Calculated properties

monoclinic TeSe in C2, #5
functional: PBE+D3(BJ)
mean interatomic distance between tellurium and its 2 nearest neighbouring atoms: 2.674 Å
mean interatomic distance between selenium and its 2 nearest neighbouring atoms: 2.674 Å